Simulation summary

When a neutral Se vacancy (site 3 of 7) in Ga8Se7S [#156] (48-atom cell, chemical potentials of the pure elements) is calculated with PET-OMat-S+D3(BJ) (machine-learned potential), the defect formation enthalpy ΔHf is 2.71 eV.

When a neutral N vacancy in Ca2ZnN2 [I4/mmm] (25-atom cell, from the pure elements) is calculated with DFT (PBE) (remark: doubtful: it includes the strain energy of another functional's geometry), the defect formation enthalpy ΔHf is 1.90 eV.

When a neutral S vacancy (site 3 of 4) in Zr3PtS4Te4 [#6] (24-atom cell, chemical potentials of the pure elements) is calculated with rev-vdW-DF2 (remark: doubtful: it includes the strain energy of another functional's geometry), the defect formation enthalpy ΔHf is 4.07 eV.

When a neutral S vacancy (3-fold site) in Mo6SnS8 [#148] (30-atom cell, chemical potentials of the pure elements) is calculated with r2SCAN meta-GGA (remark: doubtful: it includes the strain energy of another functional's geometry), the defect formation enthalpy ΔHf is 2.83 eV.

We ran SCAN on a neutral O vacancy (site 1 of 2) in LiO (lithium peroxide) [#189] (36-atom supercell, Li-rich conditions) (remark: doubtful: it includes the strain energy of another functional's geometry) and found that its defect formation enthalpy ΔHf is -2.41 eV.

When a neutral As vacancy (site 3 of 5) in In5GaPAs5 [#156] (36-atom cell, chemical potentials of the pure elements) is calculated with r2SCAN meta-GGA, the defect formation enthalpy ΔHf is 2.78 eV.

When a neutral O vacancy (3-fold site) in a sheet of MgH4ZnO4 (20-atom cell, chemical potentials of the pure elements) is calculated with DFT-LDA (remark: doubtful: it includes the strain energy of another functional's geometry), the defect formation enthalpy ΔHf is 4.18 eV.

When a neutral Hf vacancy (site 1 of 2) in Hf3ZrO8 [#38] (24-atom cell, chemical potentials of the pure elements) is calculated with DFT-LDA (remark: doubtful: it includes the strain energy of another functional's geometry), the defect formation enthalpy ΔHf is 17.98 eV.

When a neutral O vacancy (5-fold site) in CaIrO3 (calcium iridate) [#63] (30-atom cell, chemical potentials of the pure elements) is calculated with DFT (PBEsol), the defect formation enthalpy ΔHf is 3.25 eV.

When a neutral H interstitial in Li2Ca [Fd-3m] (24-atom cell, Li-rich) is calculated with PET-OMAD-S (machine-learned potential), the defect formation enthalpy ΔHf is -0.68 eV.

We ran r2SCAN meta-GGA on neutral Se on the S site (site 3 of 3) in Pb3S2Se [#2] (36-atom cell, chemical potentials of the pure elements) and found that its defect formation enthalpy ΔHf is 0.03 eV.

When a neutral N interstitial in YScGaN3 [#156] (-3% biaxial (0001) strain, 24-atom supercell, elemental reference states) is calculated with DFT (PBEsol) (remark: doubtful: it includes the strain energy of another functional's geometry), the defect formation enthalpy ΔHf is 2.95 eV.

We ran MACE-MPA-0 (machine-learned potential) on a neutral W vacancy (next to 2 Mo, 2 Ta and 4 W) in TaW5Mo2 [#6] (32-atom cell, chemical potentials of the pure elements) and found that its defect formation enthalpy ΔHf is 3.67 eV.

We ran r²SCAN+rVV10 on a neutral Ge interstitial in Th2SiGe [#26] (32-atom cell, chemical potentials of the pure elements) and found that its defect formation enthalpy ΔHf is 1.99 eV.

We ran DFT (PBE) on a neutral P-on-Al antisite (next to 1 N) in GaAl3N3P [P3m1] (32-atom cell, from the pure elements) (remark: doubtful: a reported test of magnetic order or of stability may not show what is said of it) and found that its defect formation enthalpy ΔHf is 0.58 eV.

When a neutral N interstitial in chalcopyrite magnesium silicon nitride (32-atom cell, chemical potentials of the pure elements) is calculated with rSCAN (remark: doubtful: it includes the strain energy of another functional's geometry), the defect formation enthalpy ΔHf is 4.21 eV.

We ran revPBE on neutral interstitial N in MnS (manganese sulfide) [#119] (32-atom supercell, Mn-rich conditions) (remark: doubtful: it includes the strain energy of another functional's geometry) and found that its defect formation enthalpy ΔHf is 1.19 eV.

When neutral Rb on the Cs site in CsRbH2 [#166] (28-atom cell, chemical potentials of the pure elements) is calculated with DFT-LDA, the defect formation enthalpy ΔHf is 0.12 eV.

We ran DFT (PBE) on a neutral W vacancy in TaW [Pm-3m] (32-atom cell, W-rich) and found that its defect formation enthalpy ΔHf is 3.07 eV.

We ran WC on neutral interstitial O in tetragonal lanthanum dicarbide (24-atom supercell, C-rich conditions) (remark: doubtful: it includes the strain energy of another functional's geometry) and found that its defect formation enthalpy ΔHf is -2.83 eV.

We ran r2SCAN meta-GGA on a neutral Ta vacancy in TiTaNb2N4 [P3m1] (32-atom cell, from the pure elements) and found that its defect formation enthalpy ΔHf is 3.50 eV.

When a neutral P interstitial in In3Al2P4As [#8] (30-atom cell, chemical potentials of the pure elements) is calculated with LAK (remark: doubtful: it includes the strain energy of another functional's geometry), the defect formation enthalpy ΔHf is 4.25 eV.

When a neutral Cu vacancy in AgCuAl [#44] (27-atom cell, chemical potentials of the pure elements) is calculated with DFT (PBEsol), the defect formation enthalpy ΔHf is 0.43 eV.

When a neutral O vacancy (next to 1 Ti and 2 Zr) in HfZr2TiO8 [#65] (24-atom cell, chemical potentials of the pure elements) is calculated with DFT (PBEsol), the defect formation enthalpy ΔHf is 6.57 eV.